Sn5Ge3O8 in P4mm, P4mm order with 50% unlike pairs by HSE06@PBE -> theoretical VBM–CBM gap 1.30 eV
barium indium niobium oxide (Ba<sub>2</sub>InNbO<sub>6</sub>) in #38 by DFT (PBE) -> density 6.314 g/cm3, mean nearest-neighbor separation 2.158 Å, lattice constant a 8.426 Å, cell parameter along the b axis 5.988 Å, length of lattice vector c 6.029 Å, Ba-site bond length averaged over the 3 nearest neighbours 2.848 Å
CdSbGaS<sub>4</sub> in #82 by DFT (PBEsol) -> orientationally averaged effective hole mass (harmonic average) 0.805 m_0
silver oxide (AgO) in #131 by DFT-LDA (remark: without LO-TO splitting) -> highest phonon wavenumber at q = 0 (without LO–TO splitting) 506 1/cm
WMoGeSi<sub>3</sub> in #99, +2.4% (001) biaxial strain by PET-MAD-S 1.6 (machine-learned potential) -> V/N 14.3 Å³/atom
TaAl in P4/mmm by DFT (PBEsol) -> V/N 16.4 Å³/atom
AuBiH4 in Cmmm, at 3 GPa by optB88-vdW -> density of states within about 0.2 eV of the Fermi energy 0.232 states/eV per atom
MnZn<sub>3</sub> intermetallic in #221 by PW91 (remark: not the ground state) -> density of states within about 0.2 eV of the Fermi energy 0.541 states/eV per atom, mean magnitude of the group velocity on the Fermi surface 5.340 10⁵ m/s, spin polarization near the Fermi level -30.41 %, largest local magnetic moment (spin contribution) 2.879 Bohr magnetons [measured: MnZn3 (α): ordered moment = 2.5 μB (for Mn, neutron diffraction)]